{"formula": "BiAs3S6", "sg": "P2_1/m, monoclinic", "case": "two-dimensional crystal, layer number N = 1", "xc": "r2SCAN+D3(BJ)", "average distance from each atom to its closest neighbor [Å]": 2.369, "out-of-plane distance between the outermost atoms [Å]": 9.416, "unit cell dimension a [Å]": 3.637, "lattice constant b [Å]": 12.79}